{"compound": "zinc-blende SiGe", "space_group": "No. 216", "system": "Pd_Si, an ordered alloy, charge -1, spin 1/2, about C1 symmetry, nucleus: Si with 4 Ge at 2.40 to 2.41 Å, 3.99 Å from the atom with the most spin, mean of 2 alike", "method": "r²SCAN on HSE06 geometries", "remark": "not the lowest state that a search found; the ground state is unsure; sensitive to the k-mesh; rough, as it's sensitive to the k-mesh; the isotropic part lacks core polarization", "²⁹Si a_iso [MHz]": -25.3, "anisotropic ²⁹Si hyperfine constant b (A∥ = a + 2b) [MHz]": -2.94}
{"compound": "palladium silicide", "space_group": "No. 189", "system": "Sb_i", "method": "RPBE on r²SCAN geometries", "remark": "not checked against measurements; a lower, disordered structure isn't counted", "heat of solution of Sb from bulk antimony [eV]": 1.01}
{"compound": "O vacancy in the interfacial region between an amorphous Al2O3 film and the ZnO(11-20) substrate", "system": "2.4 Å into the ZnO from interface 2, at a site bonded to 4 Zn", "method": "HISS", "remark": "one site in one model; a metastable level in HSE06; not converged with the cell's size; the same calculation in HSE06 missed its lab check", "(+2/+1) charge transition level above the VBM of ZnO [eV]": 2.79, "(+1/0) charge transition level above the VBM of ZnO [eV]": 2.43}
{"compound": "bare Rh(111)", "system": "surface Rh atom (bonded to 9 Rh, and to 2 C of the adsorbate; 0.2 Å above the adsorbate-free surface's top heavy atom) beside the adsorbed product of the step Et* → CH2=CH2* + H* (earlier: Et is adsorbed alone), coverage 1.01 per nm²", "method": "r²SCAN on r²SCAN+rVV10 geometries", "remark": "the product may have lower forms", "Q_Bader of Rh (ground state) [e]": 0.07, "Bader charge on Rh in the core-hole state, including the charge of the hole [e]": -0.06}
{"compound": "amorphous multicomponent oxide with In, Ga and Zn cations in a mole ratio of 3:2:1", "system": "Ga atom (bonded to 4 O; 2.52 Å from the defect) at interstitial H (charge -1; as a hydroxyl; nearest metals Ga at 2.4 Å, Ga at 2.5 Å, Zn at 2.5 Å, In at 2.7 Å and In at 2.7 Å)", "method": "r2SCAN meta-GGA", "remark": "not checked against measurements; a learned potential made the glass; it may ionize in a larger cell; metals trap two of the electrons, and in HSE06 such forms are almost never as stable as charge +1; without the cell's charged background, about 0.2 eV higher per unit of positive charge; with the core hole its sign may differ", "Ga 1s binding energy shift without final-state effects, relative to the Ga average in the defect-free film [eV]": -0.42, "Ga 1s BE shift (initial state only, same atom, defective minus pristine) [eV]": -0.03}
{"compound": "MgZnO2", "space_group": "No. 26", "system": "Ir_Mg, an ordered alloy", "method": "r²SCAN with HSE06 band edges", "zero-phonon line energy E_ZPL for capture of an electron by the defect with charge +2 [eV]": 2.15, "relaxation energy for electron capture in charge state +2 [eV]": 0.98, "average vibrational quantum for electron capture by a centre of charge +2 [meV]": 69, "lower bound on the Huang–Rhys factor S for electron capture in charge state +2": 14.1, "classical CC-diagram barrier to nonradiative electron trapping by a defect of charge +2 [eV]": 0.35, "emission bandwidth at 300 K for electron capture by a center of charge +2 [eV]": 0.66}
{"compound": "amorphous multicomponent oxide with In, Ga and Zn cations in a mole ratio of 2:3:1", "system": "O atom (bonded to 2 In and 1 Ga; 3.72 Å from the defect) at an O vacancy (charge +2; the missing O was bonded to 4 In; nearest metals In at 2.2 Å, In at 2.4 Å, In at 2.6 Å, Ga at 2.7 Å and In at 2.8 Å)", "method": "LAK on r²SCAN geometries", "remark": "such values missed their lab check; a learned potential made the glass", "¹⁷O quadrupolar coupling constant C_Q [MHz]": 5.32}
{"compound": "initially adsorbate-free Mo(110) slab with N added at an areal density of 7.2 nm⁻²", "system": "recoil ejection of N from the surface, kick along the outward normal to the N atom, which has 3 N-Mo bonds to the surface and is outermost, 0.84 nm² cell at 0 K", "method": "r²SCAN molecular dynamics", "remark": "not checked against measurements", "estimated outward translational energy of the desorbed N atom after a recoil of 6.784 eV [eV]": 0.14, "estimated outward translational energy of the desorbed N atom after a recoil of 9.226 eV [eV]": 2.71}
{"compound": "aluminum nitride", "system": "Zn_Al–Be_Al pair, in its lowest form at each charge", "method": "DD-r²SCAN", "remark": "the pair may not be bound; not checked against measurements", "(-1/-2) thermodynamic transition level above the valence band edge [eV]": 2.28, "pressure coefficient of the (-1/-2) transition level relative to the valence band maximum [meV/GPa]": 4, "linear pressure coefficient of E_CBM − ε(-1/-2) [meV/GPa]": 40}
{"compound": "SiH2I + GeH3I abstraction channel of the gas-phase SiH2I2 + GeH3 reaction", "method": "PW6B95-D3(BJ)//ωB97X-D3(BJ)", "remark": "the same calculation in ωB97M-V missed its lab check on activation energies; the saddle lies below the separated products", "Δ‡H at 298 K (doublet PES, referenced to separated reactants) [kJ mol⁻¹]": 10.0}
{"compound": "SnSiSeTe monolayer of the SnS structure type whose top side carries Si and Se and whose bottom side carries Sn and Te", "system": "second-lowest form kept from a search in a 2×2 cell, on the polar form's lattice, space group P1", "method": "r²SCAN+rVV10", "remark": "not checked against measurements; the gap closes away from the polar form, so it's sensitive to the k-mesh; only roughly relaxed, and may have returned to the polar or another known form", "ΔE vs. the polar structure [meV per 4-atom cell]": -156.00}
{"compound": "C-type yttria", "system": "F_O–F_O pair, charge +1, spin 1/2, about C1 symmetry, nucleus: F with 4 Y at 2.29 to 2.42 Å, part of the defect, 2.42 Å from the atom with the most spin", "method": "DD-PBE0 on HSE06 geometries", "remark": "this charge is never the stable one", "a_iso(¹⁹F) [MHz]": 204, "anisotropic ¹⁹F hyperfine constant b (A∥ = a + 2b) [MHz]": 27.3, "net spin within the atom's Voronoi cell [electrons]": 0.093}